Computed values

Sn2Ni2PbO7 [I4/mmm, no. 139] | PBEsol (remark: not the ground state) | lowest optical phonon at the zone centre (negative if imaginary) -78.62 cm⁻¹
CsH2I [Pmmn, no. 59], +1.6% biaxial strain in the (001) plane | PBEsol | lowest optical phonon at the zone centre (negative if imaginary) -131.5 cm⁻¹ | mean electronic relative permittivity 2.906 | long-wavelength refractive index (mean over directions) 1.705
Pt2FeCo [I-4m2, no. 119] | r2SCAN (remark: not the ground state) | lowest optical phonon at the zone centre (negative if imaginary) 128.4 cm⁻¹
lithium peroxide [P-62m, no. 189], +2% uniaxial strain along [1-100] | PBEsol | lowest optical phonon at the zone centre (negative if imaginary) 104.5 cm⁻¹ | mean lattice thermal conductivity at 300 K 6.090 W/(m K) | lattice thermal conductivity across the c axis at 300 K 5.290 W/(m K) | lattice thermal conductivity along the c axis at 300 K 7.688 W/(m K) | mean lattice thermal conductivity at 300 K with a single isotope of each element 6.111 W/(m K)
potassium hexafluorobromate [R-3, no. 148], on the lattice of KClF6 | r²SCAN+D4 | lowest optical phonon at the zone centre (negative if imaginary) 92.28 cm⁻¹ | mean electronic relative permittivity 2.531 | long-wavelength refractive index (mean over directions) 1.591 | birefringence (extraordinary less ordinary index) 0.036
Li2NaSb [Fm-3m, no. 225] | PBEsol | lowest optical phonon at the zone centre (negative if imaginary) 141.7 cm⁻¹
wurtzite boron nitride | r2SCAN | lowest optical phonon at the zone centre (negative if imaginary) 485.8 cm⁻¹ | mean lattice thermal conductivity at 300 K 655.2 W/(m K) | lattice thermal conductivity across the c axis at 300 K 671.3 W/(m K) | lattice thermal conductivity along the c axis at 300 K 623.2 W/(m K) | mean lattice thermal conductivity at 300 K with a single isotope of each element 1294 W/(m K); vs experimental value: BN (hexagonal): thermal conductivity = 3.9 W/(cm K) (polycrystal, in the basal plane, 298 K, compression-annealed pyrolytic, 2.18 g/cm3, 2 deg mosaic spread, steady-state heat flow); BN (hexagonal, P63/mmc): thermal conductivity = 3 W/(m K) (along c, approximate value); BN (phase not stated): thermal conductivity = 60 W/(m K) (ceramic, 298 to 373 K)
VCu2AuSe4 [P-42m, no. 111] | r2SCAN | lowest optical phonon at the zone centre (negative if imaginary) 44.69 cm⁻¹
Nb4CN [Cmmm], on the lattice of Hf4CN | r2SCAN | lowest optical phonon at the zone centre (negative if imaginary) -43.62 cm⁻¹
PdSrSb [P-6m2, no. 187], +1% uniaxial strain along [1-100] | PBEsol | lowest optical phonon at the zone centre (negative if imaginary) 89.75 cm⁻¹
Cd3ZnMg2Se3Te3 [Cm, no. 8] | r2SCAN | lowest optical phonon at the zone centre (negative if imaginary) 39.83 cm⁻¹
hexagonal diamond silicon, +0.5% uniaxial strain along [0001] | r2SCAN | lowest optical phonon at the zone centre (negative if imaginary) 111.6 cm⁻¹ | mean lattice thermal conductivity at 300 K 126.9 W/(m K) | lattice thermal conductivity across the c axis at 300 K 131.8 W/(m K) | lattice thermal conductivity along the c axis at 300 K 117.2 W/(m K) | mean lattice thermal conductivity at 300 K with a single isotope of each element 135.1 W/(m K); vs experimental value: unstrained Si (Fd-3m): thermal conductivity = 150 W/(m K) (bulk); unstrained Si (diamond cubic, Fd-3m): thermal conductivity = 150 W/(m K) (300 K); unstrained Si (diamond, Fd-3m): thermal conductivity = 150 W/(m K)
TlK2PO4 [Imm2, no. 44] | MACE-MPA-0 (machine-learned potential) | lowest optical phonon at the zone centre (negative if imaginary) 37.55 cm⁻¹
Sr4ZnIn [P4/mmm] | PBEsol | lowest optical phonon at the zone centre (negative if imaginary) 35.51 cm⁻¹ | resistivity from phonons at 300 K (in the basal plane) 34.21 μΩ cm | resistivity from phonons at 300 K (along c) 36.56 μΩ cm | electron-phonon coupling constant λ 0.279 | electrons' mean free path at 300 K 7.358 nm
AlZn3Rh4 [I4/mmm, no. 139] | r2SCAN | lowest optical phonon at the zone centre (negative if imaginary) 132.3 cm⁻¹
AgPtCu [P4/nmm], on the lattice of CoPtCu | MACE-MPA-0 (machine-learned potential) | lowest optical phonon at the zone centre (negative if imaginary) 76.09 cm⁻¹
Sc2TeS [R3m], +2% biaxial strain in the (11-20) plane, other dimensions held | PBEsol | lowest optical phonon at the zone centre (negative if imaginary) 134.0 cm⁻¹
WRuAl2 [Cmcm] | PET-MAD-S 1.6 (machine-learned potential) | lowest optical phonon at the zone centre (negative if imaginary) 84.48 cm⁻¹
stishovite (silicon dioxide) [P4_2/mnm, no. 136] | PBEsol | lowest optical phonon at the zone centre (negative if imaginary) 215.9 cm⁻¹ | mean electronic relative permittivity 3.485 | long-wavelength refractive index (mean over directions) 1.867 | birefringence (extraordinary less ordinary index) 0.047; vs experimental value: refractive index = 1.799 (stishovite, at 589 nm, single value), size of the birefringence = 0.027 (stishovite, at 589 nm); SiO2 (α-quartz, P3121): electronic permittivity = 2.4
AgSrBa [I4mm, no. 107] | PBEsol | lowest optical phonon at the zone centre (negative if imaginary) 58.87 cm⁻¹ | resistivity from phonons at 300 K (in the basal plane) 38.94 μΩ cm | resistivity from phonons at 300 K (along c) 39.54 μΩ cm | electron-phonon coupling constant λ 0.387 | electrons' mean free path at 300 K 5.159 nm
Sn3Pb2Si3 [Amm2] | MACE-MPA-0 (machine-learned potential) | lowest optical phonon at the zone centre (negative if imaginary) 24.21 cm⁻¹
CdBaO2 [Pnma, no. 62], on the lattice of SrCdO2 | r2SCAN | lowest optical phonon at the zone centre (negative if imaginary) 65.79 cm⁻¹ | mean electronic relative permittivity 4.676 | long-wavelength refractive index (mean over directions) 2.163
B3As2Sb [I-4m2], +2.25% shear strain between [001] and [110] | r2SCAN | lowest optical phonon at the zone centre (negative if imaginary) 139.3 cm⁻¹ | mean lattice thermal conductivity at 300 K 300.9 W/(m K) | lattice thermal conductivity across the c axis at 300 K 365.2 W/(m K) | mean lattice thermal conductivity at 300 K with a single isotope of each element 375.8 W/(m K)
He [Pm-3n] | r²SCAN+D3(BJ) (remark: doubtful: two programs disagree under rVV10) | lowest optical phonon at the zone centre (negative if imaginary) 10.96 cm⁻¹
O1-nickel dioxide, +0.75% uniaxial strain along [1-100] | r²SCAN+D3(BJ) | lowest optical phonon at the zone centre (negative if imaginary) 527.0 cm⁻¹ | mean lattice thermal conductivity at 300 K 246.4 W/(m K) | lattice thermal conductivity across the c axis at 300 K 367.5 W/(m K) | lattice thermal conductivity along the c axis at 300 K 4.251 W/(m K) | mean lattice thermal conductivity at 300 K with a single isotope of each element 298.3 W/(m K)
BiInMg [F-43m, no. 216] | PBEsol | lowest optical phonon at the zone centre (negative if imaginary) 64.35 cm⁻¹
Ti3C [R-3c, no. 167] | HSE06 | lowest optical phonon at the zone centre (negative if imaginary) -157.1 cm⁻¹
Sr2H3Br [P-3m1, no. 164] | PET-OMat-S (machine-learned potential) | lowest optical phonon at the zone centre (negative if imaginary) 75.90 cm⁻¹
LaKSe2 [P-3m1, no. 164] | PBEsol | lowest optical phonon at the zone centre (negative if imaginary) 68.82 cm⁻¹ | mean electronic relative permittivity 5.335 | mean lattice thermal conductivity at 300 K 2.711 W/(m K) | lattice thermal conductivity across the c axis at 300 K 3.472 W/(m K) | lattice thermal conductivity along the c axis at 300 K 1.188 W/(m K) | mean lattice thermal conductivity at 300 K with a single isotope of each element 2.739 W/(m K)
Na3ClF2 [P-3m1, no. 164] | LDA | lowest optical phonon at the zone centre (negative if imaginary) 119.8 cm⁻¹
SnMo2S2Se4 [P3m1, no. 156] | LDA | lowest optical phonon at the zone centre (negative if imaginary) -47.66 cm⁻¹
CuIn [P6_3/mmc, no. 194] | LDA | lowest optical phonon at the zone centre (negative if imaginary) 109.0 cm⁻¹